Calculated properties

With r²SCAN, we obtain for Co1 Mn1 Si2 Zr1 in I-4m2, tetragonal an unscreened plasma energy of the conduction electrons of 3.63 eV, an unscreened plasma energy (minimum over polarisation directions) of 3.50 eV, a ħω of the lowest plasmon of 18.80 eV, a percentage of solar radiation absorbed by an opaque slab of 47 %, a luminous transmittance of a 10 nm thick film of 24 % and a hyperbolic bandwidth of 0.00 eV.
With r²SCAN, we obtain for Au1 Ge4 Pd2 in R-3m, rhombohedral an unscreened plasma energy of the conduction electrons of 6.29 eV, an unscreened plasma energy (minimum over polarisation directions) of 5.57 eV, a ħω of the lowest plasmon of 16.41 eV, a plasmonic quality factor −ε_1/ε_2 at 633 nm of 0.28, a percentage of solar radiation absorbed by an opaque slab of 30 % and a luminous transmittance of a 10 nm thick film of 18 %.
Calculations on Au1 Ba1 Bi3 in Pmn21, orthorhombic with r²SCAN+rVV10 yield an unscreened plasma energy of the conduction electrons of 2.93 eV, an unscreened plasma energy (minimum over polarisation directions) of 2.86 eV, a ħω of the lowest plasmon of 10.77 eV, a plasmonic quality factor −ε_1/ε_2 at 633 nm of 0.07, a percentage of solar radiation absorbed by an opaque slab of 43 % and a luminous transmittance of a 10 nm thick film of 24 %.
Calculations on Al1 Au1 Ba1 Zn2 in I4mm, tetragonal with r²SCAN yield an unscreened plasma energy of the conduction electrons of 4.41 eV, an unscreened plasma energy (minimum over polarisation directions) of 4.26 eV, a ħω of the lowest plasmon of 10.42 eV, a plasmonic quality factor −ε_1/ε_2 at 633 nm of 0.80, a percentage of solar radiation absorbed by an opaque slab of 33 % and a luminous transmittance of a 10 nm thick film of 27 %.
With r²SCAN, we obtain for Al3 Au4 Ga1 Sr2 in P-4m2, tetragonal an unscreened plasma energy of the conduction electrons of 4.97 eV, an unscreened plasma energy (minimum over polarisation directions) of 3.08 eV, a ħω of the lowest plasmon of 8.67 eV, a plasmonic quality factor −ε_1/ε_2 at 633 nm of 0.76, a percentage of solar radiation absorbed by an opaque slab of 28 % and a luminous transmittance of a 10 nm thick film of 27 %.
Calculations on Hf5 S8 in C2/m, monoclinic with r²SCAN yield an unscreened plasma energy of the conduction electrons of 2.82 eV, an unscreened plasma energy (minimum over polarisation directions) of 1.31 eV, a ħω of the lowest plasmon of 20.40 eV, a percentage of solar radiation absorbed by an opaque slab of 64 %, a luminous transmittance of a 10 nm thick film of 74 % and a hyperbolic bandwidth of 0.00 eV.
Calculations on Ti2AgN in R-3m with r²SCAN yield an unscreened plasma energy of the conduction electrons of 2.66 eV, an unscreened plasma energy (minimum over polarisation directions) of 2.02 eV, a ħω of the lowest plasmon of 13.24 eV, a percentage of solar radiation absorbed by an opaque slab of 43 %, a luminous transmittance of a 10 nm thick film of 28 % and a hyperbolic bandwidth of 0.00 eV.
With r²SCAN, we obtain for Pt1 Y2 Zn2 in C2/m, monoclinic an unscreened plasma energy of the conduction electrons of 3.66 eV, an unscreened plasma energy (minimum over polarisation directions) of 2.68 eV, a ħω of the lowest plasmon of 13.30 eV, a plasmonic quality factor −ε_1/ε_2 at 633 nm of 0.50, a percentage of solar radiation absorbed by an opaque slab of 38 % and a luminous transmittance of a 10 nm thick film of 36 %.
With r²SCAN, we obtain for Cd1 Pd3 in I4/mmm, tetragonal an unscreened plasma energy of the conduction electrons of 4.88 eV, an unscreened plasma energy (minimum over polarisation directions) of 4.44 eV, a plasmonic quality factor −ε_1/ε_2 at 633 nm of 0.40, a percentage of solar radiation absorbed by an opaque slab of 37 %, a luminous transmittance of a 10 nm thick film of 26 % and a hyperbolic bandwidth of 0.00 eV.
Calculations on Ag2 Au1 Mg4 Pd1 in R-3m, rhombohedral with r²SCAN yield an unscreened plasma energy of the conduction electrons of 7.38 eV, an unscreened plasma energy (minimum over polarisation directions) of 6.74 eV, a ħω of the lowest plasmon of 7.75 eV, a plasmonic quality factor −ε_1/ε_2 at 633 nm of 1.1, a percentage of solar radiation absorbed by an opaque slab of 18 % and a luminous transmittance of a 10 nm thick film of 27 %.
Calculations on Mo2 Nb6 Ti1 in C2/m, monoclinic with r²SCAN yield an unscreened plasma energy of the conduction electrons of 5.61 eV, an unscreened plasma energy (minimum over polarisation directions) of 4.83 eV, a ħω of the lowest plasmon of 10.81 eV, a plasmonic quality factor −ε_1/ε_2 at 633 nm of 0.17, a percentage of solar radiation absorbed by an opaque slab of 32 % and a luminous transmittance of a 10 nm thick film of 18 %.
Calculations on Al3 Sr1 in Pmmn, orthorhombic with r²SCAN yield an unscreened plasma energy of the conduction electrons of 4.68 eV, an unscreened plasma energy (minimum over polarisation directions) of 1.92 eV, a ħω of the lowest plasmon of 12.51 eV, a plasmonic quality factor −ε_1/ε_2 at 633 nm of 0.09, a percentage of solar radiation absorbed by an opaque slab of 36 % and a luminous transmittance of a 10 nm thick film of 18 %.
With r²SCAN, we obtain for Ta1 W4 Zr1 in F-43m, cubic an unscreened plasma energy of the conduction electrons of 5.01 eV, a ħω of the lowest plasmon of 21.56 eV, a percentage of solar radiation absorbed by an opaque slab of 43 %, a luminous transmittance of a 10 nm thick film of 12 % and a mean imaginary part of the interband dielectric function from 800 to 2500 nm of 18.
Calculations on Cu1 Ni2 Sb1 in I4/mmm, tetragonal with r²SCAN yield an unscreened plasma energy of the conduction electrons of 6.68 eV, an unscreened plasma energy (minimum over polarisation directions) of 6.62 eV, a ħω of the lowest plasmon of 19.40 eV, a percentage of solar radiation absorbed by an opaque slab of 42 %, a luminous transmittance of a 10 nm thick film of 36 % and a mean imaginary part of the interband dielectric function from 800 to 2500 nm of 4.3.
Calculations on CaNiGe3 in I4mm with r²SCAN yield an unscreened plasma energy of the conduction electrons of 4.80 eV, an unscreened plasma energy (minimum over polarisation directions) of 4.24 eV, a ħω of the lowest plasmon of 15.47 eV, a percentage of solar radiation absorbed by an opaque slab of 39 %, a luminous transmittance of a 10 nm thick film of 18 % and a hyperbolic bandwidth of 0.00 eV.
With r²SCAN, we obtain for Ba2 Cu1 Ga4 Zn3 in P-4m2, tetragonal an unscreened plasma energy of the conduction electrons of 4.83 eV, an unscreened plasma energy (minimum over polarisation directions) of 3.93 eV, a ħω of the lowest plasmon of 11.10 eV, a plasmonic quality factor −ε_1/ε_2 at 633 nm of 0.46, a percentage of solar radiation absorbed by an opaque slab of 38 % and a luminous transmittance of a 10 nm thick film of 30 %.